Simulation summary

## pristine iridium (111) substrate, C atom (in C5H4; bonded to H and 2 C, and to Ir of the surface; C-C 1.48 to 1.49 Å, C-surface Ir 2.08 Å; one of 2 alike) of the adsorbed product of the step C5H5* → C5H4* + H* (earlier: Cp is adsorbed alone), surface coverage 0.98 nm⁻²
r²SCAN ΔSCF on r²SCAN+rVV10 geometries results
remark: its lab check passed, but had no case like this; the product may have lower forms
C 1s binding energy (referenced to the Fermi level, calibrated to one measured line): 283.82 eV

## the aqueous cleavage of the Si-O bond of Si(CH3)(OH)2-OSiH3 (a cluster model of a low-k organosilicate) by water (helped by H3PO4), 3 further explicit waters, etchant at 1 mol/L, associative path
r²SCAN-D4/SMD//B3LYP-D4 results
remark: this method missed its lab check; a structure keeps a stray imaginary mode
G(product complex) − G(separated reactants) at 25 °C: 22.6 kJ/mol

## Rh (metallic rhodium) (Fm-3m, cubic), randomly distributed substitutional As on Rh sites, defect-to-lattice-site ratio 12.0:100
DFT-PBEsol results
electronic density of states at the Fermi energy, N(EF): 1.2 states/(eV atom)

## reaction 2 MoOCl4(g) + 2/3 Si3H8(g) → MoSi2(s) + MoO2Cl2(g) + 3 Cl2(g) + 8/3 H2(g)
CCSD(T) with measured sublimation enthalpies and rev-vdW-DF2's formation energy of the solid results
enthalpy of reaction at 298 K: 2.64 eV

## amorphous indium gallium oxide with an atomic In:Ga ratio of 2:1, Ga atom (bonded to 6 O; 3.67 Å from the defect) at an O vacancy holding one H (charge -1; as H on metal; the missing O was bonded to 2 In and 2 Ga; nearest metals In at 1.9 Å, Ga at 1.9 Å, Ga at 2.1 Å, In at 2.6 Å and Ga at 3.5 Å)
DFT-r2SCAN results
remark: such values missed their lab check; a learned potential made the glass; metals trap two of the electrons, and in HSE06 such forms are almost never as stable as charge +1; the sign means little, as η is near 1
C_Q(⁷¹Ga): -16.2 MHz
asymmetry parameter of the nuclear quadrupole interaction: 0.96

## Sb adatom on Ni(111)
transition-state theory on r²SCAN+rVV10 with RPBE's prefactor results
remark: this method missed its lab check on barriers; only a scale, as the barrier is under 3 kT
single-path hopping rate in the most favorable direction at 100 °C: 9.5e+10 s⁻¹
single-path hopping rate in the most favorable direction at 250 °C: 2.1e+11 s⁻¹
single-path hopping rate in the most favorable direction at 400 °C: 3.3e+11 s⁻¹

## polar tetragonal (P4mm) PbTiO3(001) slab between the (001) faces of two short-circuited rhodium electrodes, 16 cation planes thick, ending in TiO2 below and PbO above, fcc Rh strained to fit the film, abrupt single-domain model, at the bottom electrode
TASK on r²SCAN+rVV10 geometries results
remark: the same calculation in r2SCAN+rVV10 missed its lab check; carriers spilled into the film in r2SCAN+rVV10, so barriers and fields reflect a pinned band edge, not the interface; includes any change in the interface's bonding
electron barrier change ΔΦn upon polarization switching (away from the electrode minus toward it): 1.52 eV

## bare α-Al2O3(0001), C atom (bonded to 3 H and N; C-N 1.49 Å; one of 2 alike) of intact adsorbed Ta(NMe2)5, coverage 0.73 per nm²
HSE06 ΔSCF on r²SCAN+rVV10 geometries results
remark: not checked against measurements; partly dissociated, with a bond stretched by over 18%; at best metastable, as a reacted form is lower
C 1s core-level shift vs. C bonded to 3 H and N in gas-phase Ta(NMe2)5: -0.29 eV

## β-trisilicon tetranitride, Ag in an interstitial position (Ag_{i}), charge -2, spin 1/2, about Cs symmetry, nucleus: Si with 4 N at 1.67 to 1.74 Å, 5.55 Å from the atom with the most spin
DD-PBE0 on HSE06 geometries results
remark: this charge is never the stable one
net unpaired spin inside the atomic Voronoi polyhedron: 0.003 electrons

## cleavage of SiH3Cl* into SiH3* + Cl* on a TaSi2(10-12) slab terminated by Si and pre-covered by 3.9 N(CH3)2 per nm², periodic surface cell of 1.53 square nanometres
RPBE//rev-vdW-DF2 results
remark: the surface itself rearranges; the layer rearranges into a higher form than its reference, and a lower one may exist
reverse reaction barrier with respect to separately adsorbed products: 1.72 eV

## In-Ga-Zn oxide (amorphous, 5:1:6 metal atomic ratio), O atom (neighbours Ga at 1.85 Å (which has 4 O), Zn at 1.94 Å (4 O), In at 2.14 Å (6 O)), pristine structure from quench run 7, 1 eV line broadening, absolute energy scale set by the measured peak of ZnO
LAK with a full core hole on r²SCAN geometries results
remark: such values missed their lab check; a learned potential made the glass
O K-edge XANES onset energy at σ = 0.25 Mb: 532.12 eV
intensity-weighted mean energy of the O K-edge absorption (528–548 eV): 538.47 eV
energy of the 1st of 2 peaks in the oxygen K-edge X-ray absorption spectrum: 534.0 eV
photon energy of O K-edge absorption peak 2 of 2: 537.5 eV

## reaction Al(CH3)* → Al* + CH3* on Al/Rh-terminated RhAl(110) precovered with 15.8 Al per nm², periodic surface cell of 1.01 square nanometres
RPBE//rev-vdW-DF2 results
ETS(covered) − ETS(clean), both relative to the gas phase: 0.41 eV